Calculated properties

[r2SCAN+D4] Cu2 K1 O2 Rb1 [Amm2, no. 38]: excess enthalpy over a mechanical mixture of Cmcm KCuO and Cmcm RbCuO = 6.720 meV per atom